DFT results

[DFT (r2SCAN)] NiSn2 (space group Fm-3m): formation energy per atom = -0.13 eV atom⁻¹